First-principles data

formula & space group & system & functional & remark & density of states within about 0.2 eV of the Fermi energy [states/eV per atom] \\
\hline
B2 IrAl (110) surface & Pm$\bar{3}$m, no. 221 & d$_{slab}$ = 19.0 Å & PBE & - & 0.235 \\
EuGe2-type calcium disilicide (11$\bar{2}$0) surface & P$\bar{3}$m1, no. 164 & d$_{slab}$ = 9.7 Å & PBEsol & - & 0.272 \\
TaPbS$_2$ (11$\bar{2}$0) surface & P6$_3$/mmc, no. 194 & d$_{slab}$ = 6.8 Å & r2SCAN+SOC & doubtful & 0.281 \\
TiNbCN & R3m & (11-20) surface, 7.7 Å film & PBE & - & 0.431 \\